DFT results

Task: estimate the HSE result for an As DB (backed by 2 Ga) near the Al2O3/GaAs(001) interface (As-terminated GaAs) (0.7 Å into the GaAs from interface 1, the upper As-terminated (001) face of GaAs against Al2O3, total charge +1, reaction: As-H + H in a bond of the channel → bare As + H2) (remark: one path at one site in one model; the bonds that change differ from those named; an end point may not be fully relaxed; not checked against measurements).
Answer: final-state energy relative to the isolated neutral dangling bond, gas-phase H2 and a hole at the GaAs VBM -0.92 eV

Task: estimate the r2SCAN+rVV10 result for Ti-substituted ZrO2 with the tetragonal P42/nmc structure and an Ti cation fraction of 6.25% (clamped to the polar phase's (111) plane at +1% biaxial strain, in its own lowest orientation, one quasi-random Zr30Ti2O64 cell).
Answer: unit-cell volume per cation site 33.69 Å^3 and mean of the two in-plane normal stresses (positive in tension) 0.5 GPa

Q: What does rev-vdW-DF2 give for Nb in place of one Si atom in the top plane of the Si-terminated tetragonal MoSi2(112) surface?
A: The height of Nb relative to the top atomic plane of the clean surface is 0.15 Å, the off-site relaxation distance of niobium is 0.22 Å, the d_min(Nb–Mo) is 2.59 Å, the d_min(Nb–Si) is 2.63 Å, the QTAIM charge of Nb is 0.77 e and the greatest distance moved by a host atom is 0.16 Å.

Task: estimate the r²SCAN result for a free-standing (101) nanofilm (thickness 1.12 nm) of CuAl2 in I4/mcm, No. 140 (18 atomic layers, both faces Al-terminated and cut 0.34 Å above the next Cu layer, 300 K, current along [1-1-1], by projection on atomic spheres) (remark: partly reconstructed from the ideal cut).
Answer: layer-resolved ballistic conductance fraction (layer 7 from the top, Al plane) 3.6 %, layer-resolved ballistic conductance fraction (layer 8 from the top, Cu plane) 9.8 % and layer-resolved ballistic conductance fraction (layer 9 from the top, Al plane) 4.3 %